Simulation summary

| Formula | Symmetry | Case | Functional | Remark | Specific surface energy [J/m2] |
|---|---|---|---|---|---|
| monoclinic aluminum antimonate(011) | P2/c, No. 13 | - | r2SCAN | - | 1.57 |
| monoclinic AlInAg$_{2}$Te$_{4}$(101) | Pc, No. 7 | - | r2SCAN | - | 0.31 |
| tetragonal Ga$_{2}$ZnHf(211) | P4/mmm, No. 123 | - | PBEsol | - | 1.54 |
| orthorhombic Pd$_{5}$Si$_{3}$(131) | Amm2, No. 38 | - | r2SCAN | - | 1.40 |
| tetragonal Cu$_{4}$Pt(101) | I4/m, No. 87 | - | r2SCAN | - | 1.75 |
| tetragonal La$_{2}$CaSe$_{4}$(211) | I-42d, No. 122 | - | r2SCAN | - | 0.63 |
| rhombohedral strontium nickelate(11-26) | R32, No. 155 | without spin polarization | r²SCAN+U+rVV10 | may be polar | 1.50 |
| trigonal AcLaO$_{2}$Te(01-12) | P3m1, No. 156 | - | r²SCAN+rVV10 | - | 0.84 |
| orthorhombic TaAg$_{3}$Se$_{2}$S$_{2}$(230) | Pmn2$_{1}$, No. 31 | - | r²SCAN+rVV10 | perhaps lowered by a distortion | 0.28 |
| Cs2KCrF6 | Fm-3m | (111) surface | r2SCAN | - | 0.39 |
| monoclinic Rh$_{3}$GaS$_{6}$(111) | P2$_{1}$, No. 4 | - | r2SCAN | may be polar | 1.01 |
| α-PbO2-type manganese difluoride(110) | - | - | r2SCAN | - | 0.58 |
| rhombohedral stannous oxide(2-1-13) | R3, No. 146 | - | r²SCAN+rVV10 | - | 0.60 |
| cubic Ru$_{3}$VC(310) | Pm-3m, No. 221 | - | r2SCAN | - | 2.05 |
| monoclinic Zr$_{4}$Na$_{3}$Se$_{7}$(10-1) | C2/m, No. 12 | - | r2SCAN | - | 0.50 |
| orthorhombic SnONH(210) | Pnma, No. 62 | - | r²SCAN+rVV10 | - | 1.40 |
| sederholmite (nickel(II) selenide) | - | (10-11)-oriented surface | r2SCAN | - | 0.70 |
| trigonal Sc$_{2}$PdB$_{3}$C$_{3}$Bi(0001) | P3, No. 143 | - | r2SCAN | - | 1.48 |
| Hg3Ta4O12 | R3m | (11-26) surface | r2SCAN | - | 0.65 |
| Nd(OH)3 | P63/m | (21-30) surface | r²SCAN+rVV10 | - | 0.64 |
| orthorhombic Be$_{2}$NiCo(001) | Pmc2$_{1}$, No. 26 | - | r2SCAN | - | 2.50 |
| cubic InRh$_{4}$Sc$_{3}$(111) | Im-3m, No. 229 | - | r2SCAN | - | 1.99 |
| tetragonal trifluorosulfonium tetrafluoroborate(121) | P-4, No. 81 | - | r²SCAN+rVV10 | - | 0.10 |
| orthorhombic WMg$_{2}$CaN$_{4}$(230) | Pmn2$_{1}$, No. 31 | - | r2SCAN | - | 1.17 |
| orthorhombic CoGeTe(010) | Pbca, No. 61 | without spin polarization | r²SCAN+rVV10 | - | 1.11 |
| tetragonal BeCd$_{4}$Te$_{5}$(132) | I-4, No. 82 | - | r²SCAN+rVV10 | - | 0.40 |
| orthorhombic RbGeF$_{3}$(010) | Pna2$_{1}$, No. 33 | - | r2SCAN | - | 0.11 |
| trigonal CsTiWO$_{8}$As(01-13) | P3, No. 143 | - | r2SCAN | perhaps lowered by a distortion | 0.41 |
| tetragonal In$_{5}$AsP$_{4}$(210) | I-4, No. 82 | - | r²SCAN+rVV10 | - | 0.81 |
| cubic TiPbBa$_{2}$O$_{6}$(211) | Fm-3m, No. 225 | - | r2SCAN | - | 0.93 |
| monoclinic Ir$_{5}$Al$_{3}$Mn$_{2}$Be$_{2}$Se$_{16}$(10-1) | P2/m, No. 10 | - | r2SCAN | may be polar | 0.79 |
| tetragonal Cu$_{4}$KS$_{3}$(103) | P4/mmm, No. 123 | - | r2SCAN | perhaps lowered by a distortion | 0.32 |